Simulation summary

Calculations on the band of the antisymmetric Hf-Cl stretch of Cl bonded to Hf (mixed with the torsion of OH bonded to Si; one mode per cell) at the reacting site before the step O-HfCl3* + H → O-HfCl2* + HCl (earlier: HfCl4 binds at O-H and loses Cl as HCl) on hydroxylated α-cristobalite SiO2(101) (single silanols, 4.9 OH/nm²) (1.6 nm² surface cell) with rev-vdW-DF2 (remark: not checked against measurements; less sure, as it couples to atoms that were held) yield an infrared band strength per cell for out-of-plane polarisation of 2.9 km/mol.